Formula & System & Functional & Remark & Result \\
\hline
MoO2F2 on NH/Mo(110) at a precoverage of 10.7 NH/nm² & 1.12 nm² cell & optB88-vdW//rev-vdW-DF2 & the same calculation in rev-vdW-DF2 missed its lab check on clean surfaces; the layer rearranges into a higher form than its reference, and a lower one may exist & ΔE_ads (negative for stable adsorption) -2.74 eV \\
SiMe3(NMe2) adsorbed on GaN(10-10), with one F on each top Ga and one H on each top N & coverage 1.01 per nm², intact & HSE06-D3//r2SCAN+rVV10 & not checked against measurements & binding energy to the surface (negative if bound) -0.75 eV \\
Rh(MeCp)(chd) adsorbed on Rh(111) precovered with 1.3 (MeCp) per nm² & 1.57 nm² cell, chd: 1,3-cyclohexadiene & rev-vdW-DF2 & this method missed its lab check on clean surfaces & ΔE_ads (negative for stable adsorption) -1.00 eV; shift in adsorption energy vs. the clean surface (positive if weaker) 0.35 eV \\
Ir(hfac)(CO)2 adsorbed on Ir(211) precovered with 5.5 CH3 per nm² & 1.82 nm² cell, hfac: hexafluoroacetylacetonate & RPBE//rev-vdW-DF2 & the same calculation in rev-vdW-DF2 missed its lab check on clean surfaces & ΔE_ads (negative for stable adsorption) 0.94 eV \\
Ru(chd)(CO)3 adsorbed on Ru(10-15) precovered with 5.9 CO per nm² & 1.69 nm² cell, chd: 1,3-cyclohexadiene & rev-vdW-DF2 & this method missed its lab check on clean surfaces & ΔE_ads (negative for stable adsorption) -3.89 eV \\
BF3 adsorbed on hydroxylated monoclinic HfO2(001), with 7.6 bridging OH per nm² & coverage 0.95 per nm², intact & rev-vdW-DF2//r2SCAN+rVV10 & not checked against measurements & binding energy to the surface (negative if bound) -1.59 eV \\